compound	symmetry	theory	atomic volume [Å³/atom]
BiPd4Te7	R3	r2SCAN	25